Compound, Space group, Case, Theory, Remark, Surface energy per unit area [J m⁻²]
(100) Zr₂Co₂Sn surface, Cmmm, 7.7-Å-thick slab, rev-vdW-DF2, doubtful: it includes the strain energy of another functional's geometry, 1.95
(001) NbMoSi surface, Pnma, 4.0-Å-thick slab, vdW-DF-cx, doubtful: it includes the strain energy of another functional's geometry, 2.88
TiTa2W4, C2/m, "(001) surface, 7.1 Å film", r2SCAN, -, 3.65
(010) ordered Cs₀.₄Li₀.₆Br surface, C2/m, 4.3-Å-thick slab, PBEsol+D3(BJ), doubtful: it includes the strain energy of another functional's geometry, 0.26
Ti2Pd2InBi, I-42d, "(110) surface, 8.8 Å film", PBEsol, -, 1.55
(001) MgRuO₄ surface, P2/c, 7.6-Å-thick slab, r2SCAN, -, 1.15
(100) inverse trirutile Cr₂WO₆ surface, -, 9.1-Å-thick slab, BEEF-vdW, not the ground state; doubtful: it includes the strain energy of another functional's geometry, 1.19
LaVO₄ (lanthanum orthovanadate), I4₁/a, "(001) slab, 11.9-Å-thick slab", MACE-MPA-0 (machine-learned potential), -, 0.69
(100) CaGa₂SiN₄ surface, I4̄2m, 12.3-Å-thick slab, HSE06, -, 2.36
(010) TiRu₃P₂ surface, Pmc2₁, 20.4-Å-thick slab, LDA, doubtful: it includes the strain energy of another functional's geometry, 2.72
(110) RuRhAl₂ surface, Fm3̄m, 6.3-Å-thick slab, HSEsol, doubtful: it includes the strain energy of another functional's geometry, 2.71
(001) SnF₃ surface, Fm3̄m, 8.7-Å-thick slab, PBEsol, -, 0.11